## Sb₄AsTe₇ [No. 164], substitutional Cl impurity at the Te site (site 4 of 4), dopant: Cl, 14.3%
r2SCAN+D3(BJ) results
DOS near E_F (about ±0.4 eV): 0.349 states/eV per atom